Calculated properties

Y4ScInN6 (Pm, monoclinic) by GGA-PBEsol -> bulk modulus K 172 GPa
Sn2InN (R-3m, rhombohedral) by rev-vdW-DF2 -> enthalpy of formation 0.17 eV atom⁻¹
Rh2O3(II)-type Ga2O3, (100)-plane biaxial strain: +1% by DD-r2SCANH -> calculated minimum direct energy gap 5.362 eV; vs observed: unstrained Ga2O3 (β, C2/m): smallest direct gap 4.9 eV (ARPES)
1T-ZrTe2 (P-3m1, trigonal), uniaxial strain ∥ [1-100]: +3% by HSE06+D3(BJ) -> lowest zone-center optical phonon frequency (negative if imaginary) 108.7 cm-1
Sr2Au3Ge (R-3m, rhombohedral), biaxially strained by +1.5% in the (0001) plane, cell otherwise fixed by MACE-MPA-0 (machine-learned potential) -> elastic strain energy 3.459 meV atom⁻¹, mean in-plane stress (negative in compression) 1.528 GPa
AuAsS2 (Pm, monoclinic) by RPA@r2SCAN -> enthalpy of formation -0.07 eV atom⁻¹
CrS2 (Pa-3, cubic) by WC -> net spin moment 0.69 Bohr magnetons per atom
AgLaTe2 (R-3m, rhombohedral) by r2SCAN+D4 -> hole eff. mass (directional harmonic avg.) 0.517 mₑ
D022 TiAl3 by rev-vdW-DF2 -> near-Fermi-level density of states (DOS, window half-width ≈ 0.2 eV) 0.443 states/eV per atom, ⟨v_F⟩ 4.599 10⁵ m/s
Cu2GeO2 (C2/c, monoclinic) by GGA-PBEsol -> isotropic shear modulus μ (Hill approximation) 29.42 GPa, VRH-averaged elastic modulus E 77.79 GPa, ν_VRH 0.322, polycrystalline P-wave velocity 4.245 km/s, transverse sound velocity v_t of the polycrystalline aggregate 2.174 km/s
V6Mo3Ti2Cr (Immm, orthorhombic) by GGA-PBEsol -> bulk modulus K 202 GPa
CuSiO3 (Pmma), +1.5% uniaxial strain along [010] by LC-ωPBE (remark: not the ground state) -> largest local magnetic moment (spin contribution) 0.771 Bohr magnetons